DFT results

Crystal & Space group & System & Functional & Calculated E$_g$ [eV] \\
\hline
AlHfZn intermetallic & I4mm & - & r2SCAN+rVV10 & 0.0 \\
C2 N2 Nb3 Zr1 & P3m1 & - & WC & 0.0 \\
yttrium scandium oxide (YScO$_4$) & Cm & (010) biaxial strain, ε$_∥$ = +2%, ε$_⊥$ = 0 & hybrid DFT (HSE06) & 5.3 \\
CsK2SbO4 & I-42m & at 5 GPa & vdW-DF3-opt2 & 2.9 \\
AgTaO3 & C2/m & +1.6% biaxial strain in the (010) plane & WC & 1.7 \\
SrTa$_2$Pt$_2$ intermetallic & I4/mmm & - & HSE12s & 0.0 \\
Br2 Cl4 Hf1 Rb2 & I4/m & - & DD-RSH-CAM & 6.8 \\
palladium tin fluoride (PdSnF$_6$) & R$\bar{3}$m & with the lattice vectors of PdPbF$_6$ & hybrid DFT (HSE06) & 2.5 \\